DFT results

Formula, Symmetry, Case, Theory, Remark, Result
MgZn2Al2, I4/mmm, "Ag_Zn center, 1 of 10 replaced", DFT-PBEsol, -, density of states N(E) averaged over approximately EF ± 0.4 eV 0.329 states/eV per atom
Ti2Co3Al3, P4mm, "Pb_Al center (12-fold site), 1 of 12 replaced", DFT-r2SCAN, -, density of states N(E) averaged over approximately EF ± 0.4 eV 0.593 states/eV per atom
NbCr7, C2/m, -, DFT-r2SCAN, -, density of states N(E) averaged over approximately EF ± 0.4 eV 0.601 states/eV per atom
Pt5Ni3Si8, Pm, "Ru substituting for Ni (site 1 of 3), 1 in 6", DFT-r2SCAN, -, density of states N(E) averaged over approximately EF ± 0.4 eV 0.229 states/eV per atom
CaLaAgSi3, Fmmm, "Ga_Si center (site 1 of 2), 1 of 12 replaced", DFT-r2SCAN, -, density of states N(E) averaged over approximately EF ± 0.4 eV 0.338 states/eV per atom
Sc7As2Te2, Imm2, -, DFT-PBEsol, "doubtful: the average over energy may be far from the value at the Fermi level itself, and can even change the other way", density of states N(E) averaged over approximately EF ± 0.4 eV 1.029 states/eV per atom
La3Ir, Pnma, -, DFT-HSE06, -, density of states N(E) averaged over approximately EF ± 0.4 eV 0.948 states/eV per atom
Hf2Ge, I4/mcm, "Nb_Hf center, 1 of 16 replaced", DFT-HSE06, -, density of states N(E) averaged over approximately EF ± 0.4 eV 0.287 states/eV per atom
IrNi3Si4, R3, -, r²SCAN+rVV10, -, density of states N(E) averaged over approximately EF ± 0.4 eV 0.266 states/eV per atom
Mn2Ge, P63/mmc, -, BEEF-vdW, -, density of states N(E) averaged over approximately EF ± 0.4 eV 0.920 states/eV per atom; degree of spin polarisation around EF -12.64 %; maximum local spin moment 2.334 Bohr magnetons
B2 VRu, -, -, AM05, -, density of states N(E) averaged over approximately EF ± 0.4 eV 1.609 states/eV per atom
Ti4AuN3, P63/mmc, "B substituting for N (site 2 of 2), 5.56% B", DFT-HSE06, -, density of states N(E) averaged over approximately EF ± 0.4 eV 0.305 states/eV per atom
HfTa3N6, P21/m, "C_N center (site 6 of 6), 1 of 24 replaced", DFT-HSE06, -, density of states N(E) averaged over approximately EF ± 0.4 eV 0.100 states/eV per atom
TiTa2VC3, R3m, "neutral Ta_i center, 28-atom supercell", DFT-PBEsol, -, density of states N(E) averaged over approximately EF ± 0.4 eV 0.466 states/eV per atom
Ba5SbP2, Fmmm, "neutral Sb vacancy, 32-atom cell", DFT-HSE06, -, density of states N(E) averaged over approximately EF ± 0.4 eV 0.450 states/eV per atom
Ti2WRu, P4/mmm, -, r²SCAN-L, -, density of states N(E) averaged over approximately EF ± 0.4 eV 0.863 states/eV per atom
La2Pt3Zn2, P21/m, "Li_Zn center, 1 of 8 replaced", DFT-r2SCAN, -, density of states N(E) averaged over approximately EF ± 0.4 eV 0.473 states/eV per atom
Zr2NbPd, P4/mmm, "neutral Nb_Pd center, 32-atom supercell", DFT-HSE06, -, density of states N(E) averaged over approximately EF ± 0.4 eV 0.794 states/eV per atom
D022 niobium trialuminide, -, "Na_Al center (site 2 of 2), with 6.67% sodium", r²SCAN-L, -, density of states N(E) averaged over approximately EF ± 0.4 eV 0.367 states/eV per atom
Sc4ZrN4, I4/m, "neutral Zr vacancy, 36-atom cell", DFT-HSE06, -, density of states N(E) averaged over approximately EF ± 0.4 eV 0.257 states/eV per atom
Ta4IrC2, Cmcm, -, DFT-HSE06, -, density of states N(E) averaged over approximately EF ± 0.4 eV 0.390 states/eV per atom
LaIr2SnGe, Cmme, "Pt_Ir center (5-fold site), 1 of 12 replaced", r²SCAN+rVV10, -, density of states N(E) averaged over approximately EF ± 0.4 eV 0.505 states/eV per atom
TaMoN, P4/nmm, "Co_Mo center, 1 of 8 replaced", DFT-PBEsol, -, density of states N(E) averaged over approximately EF ± 0.4 eV 0.384 states/eV per atom; degree of spin polarisation around EF 6.27 %; total spin magnetic moment of the cell 1.643 Bohr magnetons; maximum local spin moment 1.140 Bohr magnetons
InAl2P2Sb, P3m1, "Si_P center (next to 3 Al and 1 In), with 25% silicon", DFT-PBEsol, -, density of states N(E) averaged over approximately EF ± 0.4 eV 0.176 states/eV per atom
Ba5Bi3, P63/mcm, -, mTASK, -, density of states N(E) averaged over approximately EF ± 0.4 eV 0.250 states/eV per atom
TiCu6Al6, C2/m, "neutral C interstitial, 26-atom cell", DFT-HSE06, -, density of states N(E) averaged over approximately EF ± 0.4 eV 0.244 states/eV per atom
Hf3P, Cmcm, "neutral V_P center, 24-atom supercell", rev-vdW-DF2, -, density of states N(E) averaged over approximately EF ± 0.4 eV 0.692 states/eV per atom
Ca3Pt2In3, P31m, "Ir substituting for Pt, 1 in 6", mBEEF, -, density of states N(E) averaged over approximately EF ± 0.4 eV 0.522 states/eV per atom
Pd4Ni4Sn3Ge, Cm, -, DFT-r2SCAN, -, density of states N(E) averaged over approximately EF ± 0.4 eV 0.317 states/eV per atom; mixing energy relative to PdNiSn and PdNiGe in the P21/m structure 23.84 meV per atom
TaNbFe2B2, Amm2, -, DFT-r2SCAN, -, density of states N(E) averaged over approximately EF ± 0.4 eV 0.340 states/eV per atom; degree of spin polarisation around EF -14.86 %; maximum local spin moment 2.622 Bohr magnetons
Ti3Ge2, P4/mbm, "neutral V_Ti center (4-fold site), 30-atom supercell", DFT-PBEsol, -, density of states N(E) averaged over approximately EF ± 0.4 eV 0.787 states/eV per atom
Nb3W4, R3, "neutral V_W center (site 2 of 2), 35-atom supercell", optB88-vdW, -, density of states N(E) averaged over approximately EF ± 0.4 eV 0.700 states/eV per atom